{"compound": "crystalline InAlP2 (P-4m2) with 3.4×10²⁰ cm⁻³ of Mg impurities at 3.12% In-site occupancy", "system": "neutral dopants arranged periodically in an ordered alloy, fixed undoped r2SCAN cell, without spin-orbit interaction", "method": "TASK on r2SCAN geometries", "remark": "not checked against measurements", "E_VBM − E_F (pristine host, rigid bands, equal hole concentration) [eV]": 0.155, "D(E_F) for rigid bands of the pure host at matched hole density [per eV per cm³]": 4.1e+21}